Within MACE-MPA-0 (machine-learned potential), the (100) surface of RhNiP [P4/nmm] (3.5 Å film) is found to have a surface energy of 1.47 J/m2. trigonal Pt9 Ti1 Zr2 [P-3m1] was studied in OFR2, where its computed band gap equals 0.00 eV. A (010) film of YPt2In (about 9 Å thick (on the ordered crystal's own axes), with Ga for the outermost In) was studied in PBEsol, where its mean distance to the nearest neighbour equals 2.657 Å, its height between the outermost atoms equals 6.362 Å and its distance from a replaced site to the nearest atom of the rest of the film equals 2.516 Å. Within PET-OMat-S (machine-learned potential), Pt2Co3Ru3Al8 [I4/mmm] is found to have a formation energy of -0.74 eV/atom.